DFT results

Ba₇TiB₆O₁₈ (R-3), at 600 kelvin / r²SCAN / κL along a in a single 100 nm grain 0.75 W/m-K / lattice thermal conductivity along the b axis within a single 100 nm grain 0.75 W/m-K / grain-interior phonon thermal conductivity parallel to c at 100 nm grain size 0.84 W/m-K
BiYO₂S (P3m1) / r²SCAN / maximum polar-mode LO frequency ωLO 531 cm⁻¹
ZrGeTe₄ (Cmc2₁) / r2SCAN+SOC (remark: The undoped crystal's own electrons and holes change the coefficient by 10 μV/K or more up to 10¹⁹ per cm³ at 600 K and up to 10¹⁹ at 900 K, and the second set's often at heavier doping and lower temperature too. Those values, of which some even have their sign reversed, hang on the gap, and on giving electrons and holes the same relaxation time. r2SCAN usually makes a gap too narrow. HSE06 gives these bands a gap of 0.62 eV) / ratio of electrical conductivity to relaxation time at 300 K without doping 0.00081 ×10¹⁸ per Ω m s / ratio of electrical conductivity to relaxation time at 600 K without doping 0.093 ×10¹⁸ per Ω m s / ratio of electrical conductivity to relaxation time at 900 K without doping 0.60 ×10¹⁸ per Ω m s
tetragonal Rb₂TeBr₆ / r2SCAN+rVV10 / specific heat cv at 298 K 0.283 J g⁻¹ K⁻¹